Simulation summary

When CuBeAl2GeAs3S2 (space group C222) is calculated with DFT-r2SCAN, the energy above competing phases is 63 meV/atom.
When Cu<sub>3</sub>AlSiSe<sub>5</sub> (space group Cc) is calculated with DFT-HSE06, the calculated least direct gap is 1.17 eV and the density is 4.96 g/cm³.
We ran DFT-r2SCAN on Ti<sub>2</sub>Mo<sub>2</sub>SnC<sub>3</sub> (space group P6<sub>3</sub>/mmc) and found that its net moment is 0.00 μB per atom.
We ran DFT-HSE06 on Zn3Ga4Ge3N10 (space group P21) and found that its volume is 11.4 Å³ per atom.
When Mg<sub>11</sub>CdZn<sub>12</sub>O<sub>24</sub> (space group Pm) is calculated with r2SCAN+rVV10, the electrons' distance to the next band at their edge is 2.64 eV, the holes' least distance to the next band, among the states near their edge is 0.00 eV, the hole mass in the lightest direction is 2.32 mₑ, the hole mass in the heaviest direction is 11.83 mₑ, the distance from the holes' edge to the other spin's is 0.00 eV and the holes' distance to the next band at their edge is 0.02 eV.
We ran r2SCAN+rVV10 on the Cs<sub>6</sub>Pb<sub>5</sub>InBr<sub>18</sub> (001) surface (space group P2<sub>1</sub>) and found that its surface energy is 0.19 J/m².
When the LaBiAl<sub>2</sub>O<sub>6</sub> (010) surface (space group Cmc2<sub>1</sub>) is calculated with DFT-r2SCAN, the surface energy is 1.50 J/m².
When Cd<sub>14</sub>GeTe<sub>16</sub> (space group I-42m) is calculated with r2SCAN+rVV10, the net moment is 0.00 μB per atom.
We ran DFT-r2SCAN on Hf<sub>2</sub>Ti<sub>2</sub>N<sub>3</sub> (space group C2/m) and found that its volume is 12.0 Å³ per atom.
When Y10Pt5Sn (space group P4/nbm) is calculated with DFT-r2SCAN (remark: the magnetic order is undecided), the net moment is 0.06 μB per atom.
When SrCdO₂ (space group R3̄m) is calculated with DFT-HSE06, the calculated band gap is 3.17 eV.
We ran DFT-r2SCAN on Ir<sub>8</sub>Ge<sub>7</sub>B (space group Pm) and found that its net moment is 0.00 μB per atom.